Simulation summary

Compound; Symmetry; System; Theory; Remark; Electron effective mass [m_e]
InBiS; No. 12; two-dimensional structure, 2-layer slab; r²SCAN+D3(BJ)+SOC; -; 0.19
Tl₂GeF₆; No. 225; -; r²SCAN-L; -; 0.59
RaS2; C2/c; -; HSE06 hybrid DFT; doubtful; 0.43
Cs3Na3As2; R-3m; -; r²SCAN-L; -; 0.17
InGa3TeSe3; Cm; sheet, 1 layer; r²SCAN+D4; -; 0.17
NiRe₂O₈; No. 164; -; rVV10; doubtful; 5.66
Al₄Si₂SeS; No. 82; -; MS2; -; 0.41
Na2CrO4; I-42m; -; HSE06 hybrid DFT; -; 2.85
CoRhTe₂Br₂; No. 6; -; HLE17; doubtful; 0.96
RbAgS₃; No. 15; -; r²SCAN+SOC; -; 0.58
Li2BeGeSe4; I-4; -; DFT (PBEsol); -; 0.65
Li₂MgTiO₄; No. 119; -; HSE06 hybrid DFT; doubtful; 0.75